Calculated properties

Crystal, Symmetry, Case, Method, Remark, Result, experimental value
Nb3Cu2AuZn6, Cmmm, -, r2SCAN meta-GGA, -, ρ 9.345 g/cc; mean distance to the closest neighbouring atom 2.630 Å; unit-cell parameter a 3.984 Å; b 12.02 Å; unit cell dimension c 7.387 Å; average distance from Cu to its 12 nearest neighbors 2.673 Å, -
cubic Na2InPb, "F-43m, no. 216", -, DFT (PBEsol), -, ρ 5.699 g/cc; mean distance to the closest neighbouring atom 3.266 Å; unit-cell parameter a 7.542 Å; average nearest-neighbor distance at the 8-coordinate In site 3.266 Å, -
SrAgLaIn, P4mm, -, r2SCAN meta-GGA, -, ρ 6.127 g/cc; mean distance to the closest neighbouring atom 3.352 Å; unit-cell parameter a 3.872 Å; unit cell dimension c 8.120 Å; average nearest-neighbor distance at the 14-coordinate Ag site 3.605 Å, -
tetragonal CdInGa4, "I-4m2, no. 119", -, r2SCAN meta-GGA, -, ρ 6.709 g/cc; mean distance to the closest neighbouring atom 2.778 Å; average distance from In to its 16 nearest neighbors 3.385 Å; average distance from Cd to its 16 nearest neighbors 3.383 Å, -
monoclinic Sr6As3I2Cl, "C2/m, no. 12", -, r2SCAN meta-GGA, -, ρ 4.140 g/cc; mean distance to the closest neighbouring atom 3.158 Å; unit-cell parameter a 7.945 Å; b 13.76 Å; unit cell dimension c 8.075 Å; lattice angle β of the conventional cell 109.1 deg, -
rhombohedral K3AuC4N4, "R3c, no. 161", -, r2SCAN meta-GGA, -, ρ 2.882 g/cc; mean distance to the closest neighbouring atom 1.650 Å; unit-cell parameter a 9.893 Å; average nearest-neighbor distance at the 4-coordinate Au site 2.106 Å, -
cubic V6ZnAu, "Pm-3, no. 200", -, r2SCAN meta-GGA, -, ρ 8.558 g/cc; mean distance to the closest neighbouring atom 2.446 Å; unit-cell parameter a 4.794 Å; average nearest-neighbor distance at the 12-coordinate Zn site 2.674 Å, -
RbKSe, Pnma, -, HSE06 hybrid DFT, -, ρ 3.078 g/cc; mean distance to the closest neighbouring atom 3.346 Å; unit-cell parameter a 8.597 Å; b 5.172 Å; unit cell dimension c 9.879 Å; average distance from Se to its 9 nearest neighbors 3.497 Å, -
rhombohedral ordered ScSi0.5Ge0.5Se3, "R3, no. 146", -, r2SCAN+D3(BJ), -, ρ 4.508 g/cc; mean distance to the closest neighbouring atom 2.395 Å; unit-cell parameter a 6.525 Å; unit cell dimension c 19.91 Å; average distance from Si to its 4 nearest neighbors 2.280 Å; average distance from Ge to its 4 nearest neighbors 2.351 Å, -
orthorhombic BaZn2SiGe, "Imm2, no. 44", -, r2SCAN meta-GGA, -, ρ 5.765 g/cc; mean distance to the closest neighbouring atom 2.754 Å; unit-cell parameter a 4.457 Å; b 4.529 Å; unit cell dimension c 10.53 Å; average nearest-neighbor distance at the 4-coordinate Si site 2.603 Å, -
monoclinic CsCuAlF6, "C2, no. 5", -, r2SCAN meta-GGA, -, ρ 3.707 g/cc; mean distance to the closest neighbouring atom 1.954 Å; unit-cell parameter a 5.324 Å; b 8.723 Å; unit cell dimension c 6.513 Å; lattice angle β of the conventional cell 91.60 deg, -
trigonal SrP2O6, "P-31m, no. 162", -, r2SCAN meta-GGA, -, ρ 4.168 g/cc; mean distance to the closest neighbouring atom 1.795 Å; unit-cell parameter a 4.548 Å; unit cell dimension c 5.461 Å; average nearest-neighbor distance at the 6-coordinate Sr site 2.491 Å, SrP2O6 (amorphous): density = 3.2 g/cm³
tetragonal Ag2ZnGeTe4, "I-4, no. 82", -, r2SCAN meta-GGA, -, ρ 5.874 g/cc; mean distance to the closest neighbouring atom 2.668 Å; unit-cell parameter a 6.355 Å; unit cell dimension c 12.10 Å; average nearest-neighbor distance at the 4-coordinate Ge site 2.625 Å, -
triclinic MgZrPbO5, "P-1, no. 2", -, r2SCAN meta-GGA, -, ρ 6.551 g/cc; mean distance to the closest neighbouring atom 2.060 Å; unit-cell parameter a 5.413 Å; b 6.030 Å; unit cell dimension c 7.437 Å; average nearest-neighbor distance at the 6-coordinate Mg site 2.143 Å, -
trigonal TiTa2W3N6, "P3m1, no. 156", -, r2SCAN meta-GGA, -, ρ 14.04 g/cc; mean distance to the closest neighbouring atom 2.178 Å; unit-cell parameter a 2.891 Å; unit cell dimension c 17.07 Å; average nearest-neighbor distance at the 6-coordinate W site 2.181 Å, -
orthorhombic WVSiGe3, "Amm2, no. 38", -, r2SCAN meta-GGA, -, ρ 9.267 g/cc; mean distance to the closest neighbouring atom 2.630 Å; unit-cell parameter a 4.610 Å; b 4.624 Å; unit cell dimension c 8.083 Å; average nearest-neighbor distance at the 10-coordinate V site 2.670 Å, -
monoclinic Ti2NbGeSi5, "C2, no. 5", -, r2SCAN meta-GGA, -, ρ 5.123 g/cc; mean distance to the closest neighbouring atom 2.560 Å; unit-cell parameter a 4.778 Å; b 8.257 Å; unit cell dimension c 6.601 Å; lattice angle β of the conventional cell 90.00 deg, -
rhombohedral ordered NbAs0.5P0.5, "R3m, no. 160", -, DFT (PBEsol), -, ρ 7.283 g/cc; mean distance to the closest neighbouring atom 2.509 Å; unit-cell parameter a 3.509 Å; unit cell dimension c 18.71 Å; average nearest-neighbor distance at the 6-coordinate Nb site 2.560 Å, -
rhombohedral Ge7STe6, "R-3m, no. 166", -, r2SCAN meta-GGA, -, ρ 6.064 g/cc; mean distance to the closest neighbouring atom 2.933 Å; unit-cell parameter a 4.171 Å; unit cell dimension c 71.21 Å; average nearest-neighbor distance at the 6-coordinate Ge site 2.947 Å, -
tetragonal BeCdPb2Bi4, "I-4, no. 82", -, r2SCAN meta-GGA, -, ρ 7.950 g/cc; mean distance to the closest neighbouring atom 2.704 Å; unit-cell parameter a 6.541 Å; unit cell dimension c 13.39 Å; average nearest-neighbor distance at the 4-coordinate Pb site 3.025 Å, -
K6O2S, P-31m, at 6 GPa, HSE06 hybrid DFT, -, ρ 2.349 g/cc; mean distance to the closest neighbouring atom 2.566 Å; shortest K–neighbor distance in the first coordination shell 2.525 Å; largest K–ligand distance in the first coordination shell 2.525 Å; relative change in volume ΔV/V0 -23.96 %, -
cubic Ba2IrPdO6, "Fm-3m, no. 225", -, r2SCAN meta-GGA, not the ground state, ρ 7.987 g/cc; mean distance to the closest neighbouring atom 2.156 Å; unit-cell parameter a 8.226 Å; average nearest-neighbor distance at the 6-coordinate Pd site 2.175 Å, -
monoclinic AuGaSeS, "C2, no. 5", -, r2SCAN meta-GGA, -, ρ 6.212 g/cc; mean distance to the closest neighbouring atom 2.338 Å; unit-cell parameter a 14.29 Å; b 5.501 Å; unit cell dimension c 5.518 Å; lattice angle β of the conventional cell 111.4 deg, -
monoclinic AgGaSTe, "Cc, no. 9", -, r2SCAN meta-GGA, -, ρ 5.433 g/cc; mean distance to the closest neighbouring atom 2.447 Å; unit-cell parameter a 8.559 Å; b 8.592 Å; unit cell dimension c 6.909 Å; lattice angle β of the conventional cell 125.8 deg, -